Simulation summary

crystal  system  method  average effective coordination number of O  mean bond length of oxygen atoms [angstrom]
m-phase HfO$_2$ (P21/c) containing calcium at 6.25% and tungsten at 6.25% of all cations  fully relaxed Hf$_{28}$Ca$_2$W$_2$O$_{64}$ supercell, one special quasi-random structure  r2SCAN+rVV10  3.3  2.115
tetragonal P42/nmc HfO$_2$ with Sc and V substituting 3.12% and 3.12% of the cations, respectively  fully relaxed Hf$_{30}$ScVO$_{64}$ supercell, one special quasi-random structure  r2SCAN+rVV10  3.2  2.107
Hf$_{0.5}$Zr$_{0.5}$O$_2$ in the polar orthorhombic Pca2_1 structure with Sr replacing 3.12% of the cations and O vacancies on 1.56% (compensating) and 3.12% (uncompensated) of the O sites  fully relaxed Zr$_{16}$Hf$_{15}$SrO$_{61}$ supercell, one special quasi-random structure  r2SCAN+rVV10  3.4  2.136
antipolar orthorhombic (Pbca) Hf0.5Zr0.5O2 with Sr on 3.12% of the cation sites, compensating vacancies on 1.56% of the O sites and uncompensated vacancies on 1.56% of the O sites  stress-free, one quasi-random Zr16Hf15SrO62 cell  r2SCAN+rVV10  3.3  2.135